Simulation summary

a trivalent silicon defect (neighbors: 2 Ge + 1 O) near the interface of Si-lattice-matched strained Si₀.₇₅Ge₀.₂₅(001) with a HfO₂-on-SiO₂ dielectric (0.4 Å into the Si0.75Ge0.25 from interface 4, the lower (001) face of Si0.75Ge0.25 against SiO2, total charge 0, reaction: Si-H + NH3 → Si-NH2 + H2) was studied in r2SCAN+rVV10 (remark: one path at one site in one model; the products have a lower arrangement; not checked against measurements), where its energy of the final state relative to the neutral passivated site alone and NH3 in the gas equals -0.43 eV.

Within r2SCAN-D4//rev-vdW-DF2, solid Cu2(C14H25N2O)2 (C14H25N2O has SMILES COC(=NC1CCCCC1)[N-]C1CCCCC1) (molecular crystal, space group P21/c, 2 formula units per primitive cell) (remark: the same calculation in rev-vdW-DF2 missed its lab check on differences between like compounds; melting and decomposition are ignored; this method overstates metal-organics' vapor pressures, on average over tenfold; a very soft mode may overstate the entropy and pressure) is found to have a log10 of the vapor pressure in Pa (25 °C) of -10.4, a log10 of the vapor pressure in Pa (225 °C) of 2.7, a log10 of the vapor pressure in Pa (275 °C) of 4.5, a log10 of the vapor pressure in Pa (325 °C) of 5.9 and a sublimation temperature at a vapor pressure of 1 Torr of 483 K.

Within r2SCAN+rVV10, layered hexagonal (held flat) Al0.67Sc0.33N with Y on 4.17% of the cation sites (stress-free, one quasi-random Al30Sc16Y2N48 cell) is found to have a volume per cation site of 22.41 Å³ and a c/a ratio of 1.255.

Within r2SCAN+rVV10, HCOOH adsorbed on H-terminated Si(111), with one H on each top Si atom (coverage 0.87 per nm², intact) (remark: not checked against measurements) is found to have an adsorption energy (negative if bound) of -0.19 eV.